Computed values

| crystal | system | functional | remark | result |
|---|---|---|---|---|
| the reaction Mo(PhEt)* + O* → Mo* + cyclo[C(CH2CH3)CHCH(O)CHCHCH]* on Mo(111) | PhEt: ethylbenzene | harmonic transition-state theory on optB88-vdW//rev-vdW-DF2 | the same calculation in rev-vdW-DF2 missed its lab check on barriers; the saddle is only one stage's, and another may be higher; DFT didn't follow the whole path; an earlier saddle may be higher | common logarithm of the rate constant of the forward reaction in s⁻¹ per site, at 200 °C and unit coverages -11.9; common logarithm of the rate constant of the forward reaction in s⁻¹ per site, at 300 °C and unit coverages -7.6; common logarithm of the rate constant of the forward reaction in s⁻¹ per site, at 400 °C and unit coverages -4.6; log10(k_rev/s⁻¹) at 300 °C, per site at unit coverages 7.9 |
| the reaction CH3NC(CH3)N* + O* → CH3C(N)NCH2* + OH* on Cu(111) | - | harmonic transition-state theory on optB88-vdW//rev-vdW-DF2 | the same calculation in rev-vdW-DF2 missed its lab check on barriers | common logarithm of the rate constant of the forward reaction in s⁻¹ per site, at 200 °C and unit coverages 4.9; common logarithm of the rate constant of the forward reaction in s⁻¹ per site, at 300 °C and unit coverages 6.2; common logarithm of the rate constant of the forward reaction in s⁻¹ per site, at 400 °C and unit coverages 7.1; log10(k_rev/s⁻¹) at 300 °C, per site at unit coverages 7.7 |
| dissociation of adsorbed NH₃ into adsorbed NH₂ and H on Mo/Si-terminated tetragonal MoSi₂(110) | - | harmonic transition-state theory on rev-vdW-DF2 | this method missed its lab check on barriers | log10(k1/s⁻¹), forward step, T = 200 °C -1.7; log10(k1/s⁻¹), forward step, T = 300 °C 0.8; log10(k1/s⁻¹), forward step, T = 400 °C 2.6; log10(k_rev/s⁻¹) at 300 °C, per site at unit coverages 1.0; log10 of the fraction of gas-phase collisions with the surface that lead to reaction at 300 °C -4.8 |
| the reaction PH3* → PH2* + H* on Rh(211) | - | harmonic transition-state theory on rev-vdW-DF2 | this method missed its lab check on barriers; the saddle is mainly another motion than the bond's breaking | log10(k1/s⁻¹), forward step, T = 200 °C 11.3; log10(k1/s⁻¹), forward step, T = 300 °C 11.5; log10(k1/s⁻¹), forward step, T = 400 °C 11.6; log10(k_rev/s⁻¹) at 300 °C, per site at unit coverages 3.2; log10 of the fraction of gas-phase collisions with the surface that lead to reaction at 300 °C 0.0 |
| CHC(ads) → CH(ads) + C(ads) on Al-terminated Al₃Ti(110) | - | harmonic transition-state theory on RPBE//rev-vdW-DF2 | the saddle has no imaginary mode on a rigid slab | log10(k1/s⁻¹), forward step, T = 200 °C 3.6; log10(k1/s⁻¹), forward step, T = 300 °C 5.3; log10(k1/s⁻¹), forward step, T = 400 °C 6.4; log10(k_rev/s⁻¹) at 300 °C, per site at unit coverages 9.3 |
| reaction (EtCp)* → cyclo[C(CHCH3)CHCHCHCH]* + H* on Al/Ni-terminated NiAl(110) | - | harmonic transition-state theory on r²SCAN+rVV10//rev-vdW-DF2 | the same calculation in rev-vdW-DF2 missed its lab check on barriers | log10(k1/s⁻¹), forward step, T = 200 °C 5.8; log10(k1/s⁻¹), forward step, T = 300 °C 7.0; log10(k1/s⁻¹), forward step, T = 400 °C 7.9; log10(k_rev/s⁻¹) at 300 °C, per site at unit coverages 7.5 |
| reaction TiCpCl2* → TiCl2* + (Cp)* on Si-terminated C54-TiSi2(111) | - | harmonic transition-state theory on RPBE//rev-vdW-DF2 | the saddle is mainly another motion than the bond's breaking | log10(k1/s⁻¹), forward step, T = 200 °C 2.0; log10(k1/s⁻¹), forward step, T = 300 °C 3.9; log10(k1/s⁻¹), forward step, T = 400 °C 5.3 |
| Ru(c-CCHCHCHCH)(CH₃)(CO)₂* → Ru(CH₃)(CO)₂* + c-CCHCHCHCH* on Ru(0001) | - | harmonic transition-state theory on rev-vdW-DF2 | this method missed its lab check on barriers | log10(k1/s⁻¹), forward step, T = 200 °C 2.8; log10(k1/s⁻¹), forward step, T = 300 °C 4.5; log10(k1/s⁻¹), forward step, T = 400 °C 5.8; log10(k_rev/s⁻¹) at 300 °C, per site at unit coverages 10.9 |
| surface reaction Al(CH₃)₂ClI(a) → Al(CH₃)ClI(a) + CH₃(a) over Al-terminated TiAl(110) (γ phase) | - | harmonic transition-state theory on r²SCAN+rVV10//rev-vdW-DF2 | the same calculation in rev-vdW-DF2 missed its lab check on barriers; the slab's lower magnetic state isn't used | log10(k1/s⁻¹), forward step, T = 200 °C -0.2; log10(k1/s⁻¹), forward step, T = 300 °C 2.0; log10(k1/s⁻¹), forward step, T = 400 °C 3.6; log10(k_rev/s⁻¹) at 300 °C, per site at unit coverages -0.7 |
| IrF₆* → IrF₅* + F* on Ir(111) precovered with 3.9 NH/nm² | simulation cell of 1.03 nm² in the surface plane | harmonic transition-state theory on RPBE//rev-vdW-DF2 | the layer has a lower arrangement that the search missed; the barrier may be far too high, as the path may not begin at the reactant's lowest pose; the search may have missed a lower arrangement of the layer; may be too fast, as any rise to the separated fragments isn't counted | log10(k1/s⁻¹), forward step, T = 200 °C 4.5; log10(k1/s⁻¹), forward step, T = 300 °C 5.8; log10(k1/s⁻¹), forward step, T = 400 °C 6.8; base-10 logarithm of the reaction probability per incident gas molecule at 300 °C, if not blocked by the layer 0.0 |
| the reaction Ru(CH3C(CH2)CH3)F4* → RuF4* + CH3C(CH2)CH3* on Al-terminated RuAl(100) | - | harmonic transition-state theory on r²SCAN+rVV10//rev-vdW-DF2 | the same calculation in rev-vdW-DF2 missed its lab check on barriers; only an estimate, as no saddle converged | log10(k1/s⁻¹), forward step, T = 200 °C 3.5; log10(k1/s⁻¹), forward step, T = 300 °C 5.4; log10(k1/s⁻¹), forward step, T = 400 °C 6.7; log10(k_rev/s⁻¹) at 300 °C, per site at unit coverages 11.4 |
| Ta(CH₂)(CH₃)₂Cl₂(ads) → Ta(CH₃)₂Cl₂(ads) + CH₂(ads) on Al₃Ta(110) with Al termination | - | harmonic transition-state theory on RPBE//rev-vdW-DF2 | - | log10(k1/s⁻¹), forward step, T = 200 °C 6.9; log10(k1/s⁻¹), forward step, T = 300 °C 7.8; log10(k1/s⁻¹), forward step, T = 400 °C 8.4; log10(k_rev/s⁻¹) at 300 °C, per site at unit coverages 3.9 |
| the reaction SiC* → C* + Si* on Al/Sc-terminated Al3Sc(111) | - | harmonic transition-state theory on rev-vdW-DF2 | this method missed its lab check on barriers | log10(k1/s⁻¹), forward step, T = 200 °C 6.6; log10(k1/s⁻¹), forward step, T = 300 °C 7.7; log10(k1/s⁻¹), forward step, T = 400 °C 8.4 |
| the reaction WF5* → WF4* + F* on W(110) | - | harmonic transition-state theory on optB88-vdW//rev-vdW-DF2 | the same calculation in rev-vdW-DF2 missed its lab check on barriers; the saddle is mainly another motion than the bond's breaking | log10(k1/s⁻¹), forward step, T = 200 °C 9.3; log10(k1/s⁻¹), forward step, T = 300 °C 9.9; log10(k1/s⁻¹), forward step, T = 400 °C 10.2; log10(k_rev/s⁻¹) at 300 °C, per site at unit coverages 4.4 |
| the reaction CH3NC(CH3)NCH2* → CH3CNCH2* + CH3N* on Ni/Si-terminated NiSi(111) | - | harmonic transition-state theory on r²SCAN+rVV10//rev-vdW-DF2 | the same calculation in rev-vdW-DF2 missed its lab check on barriers; the surface itself rearranges | log10(k1/s⁻¹), forward step, T = 200 °C 2.6; log10(k1/s⁻¹), forward step, T = 300 °C 4.3; log10(k1/s⁻¹), forward step, T = 400 °C 5.6; log10(k_rev/s⁻¹) at 300 °C, per site at unit coverages 0.4; log10 of the fraction of gas-phase collisions with the surface that lead to reaction at 300 °C 0.0 |
| the reaction Co(acac)* + H* → Co* + Hacac* on Co(0001) | Hacac: acetylacetone (enol), acac: acetylacetonate | harmonic transition-state theory on optB88-vdW//rev-vdW-DF2 | the same calculation in rev-vdW-DF2 missed its lab check on barriers; only an estimate, as no saddle converged | common logarithm of the rate constant of the forward reaction in s⁻¹ per site, at 200 °C and unit coverages -2.4; common logarithm of the rate constant of the forward reaction in s⁻¹ per site, at 300 °C and unit coverages 0.3; common logarithm of the rate constant of the forward reaction in s⁻¹ per site, at 400 °C and unit coverages 2.2; log10(k_rev/s⁻¹) at 300 °C, per site at unit coverages 8.4 |